First-principles data

We ran TASK on a film, in (110) orientation, of K1 Na2 P1 (film thickness ~8 Å, plane indexed on the ordered lattice) and found that its ionization potential (IP) is 2.5 eV.